Computed values

With ωB97X-D3(BJ), we obtain for the gas-phase abstraction Ru(C6H6)(chd) + O → Ru(cyclo[CH2CHCHCHCHCH])(C6H6) + OH (chd: 1,3-cyclohexadiene) a Hirshfeld charge of Ru in the first product of 0.29 e, a d(O–H) of the new bond in the second product of 0.98 Å, a Mayer bond order of the new O-H bond in the second product of 0.99 and a Hirshfeld charge of the oxygen atom in the second product of -0.17 e.